Calculated properties

Crystal	Symmetry	System	Theory	Nuclear quadrupole coupling constant C$_Q$ of ⁷³Ge [MHz]	net spin within the atom's Voronoi cell [electrons]
rutile GeO$_2$	P4$_2$/mnm	mercury on the germanium site, charge 0, spin 1, about D2h symmetry, nucleus: Ge with 6 O at 1.84 to 1.91 Å, 3.49 Å from the atom with the most spin, mean of 4 alike	DD-PBE0 on HSE06 geometries	25.8	0.001